{"compound": "Cs2NH2", "space_group": "C2", "method": "r2SCAN+rVV10", "enthalpy of formation [eV/atom]": -0.3}
{"compound": "HfNiSb", "space_group": "F-43m", "method": "r2SCAN", "volumetric mass density [g/cc]": 10.67, "signed distance to the hull of all other phases (positive above) [meV per atom]": 75, "cohesive energy [eV/atom]": 5.11, "electronic density of states at the Fermi level N(EF) [per eV per atom]": 0.49}
{"compound": "LiAl2AsS2", "space_group": "I-4m2", "method": "HSE06", "calculated bandgap energy [eV]": 2.8}
{"compound": "Ir5Ge3", "space_group": "R-3m", "system": "(01-15) surface", "method": "r2SCAN", "electron work function [eV]": 4.9}
{"compound": "Y2Hf2N3 (20-1) surface", "space_group": "C2/m", "method": "r2SCAN", "electron work function [eV]": 3.0}
{"compound": "K4Ta3NbO12", "space_group": "Amm2", "method": "r2SCAN", "net magnetic moment μ [Bohr magnetons per atom]": 0.0}
{"compound": "HfTiFe2", "space_group": "Fm-3m", "method": "r2SCAN", "volumetric mass density [g/cc]": 10.03, "signed distance to the hull of all other phases (positive above) [meV per atom]": 72, "cohesive energy [eV/atom]": 5.23, "electronic density of states at the Fermi level N(EF) [per eV per atom]": 0.16}
{"compound": "Na2LiSb", "space_group": "P63/mmc", "method": "r2SCAN+rVV10", "bulk modulus B0 [GPa]": 25}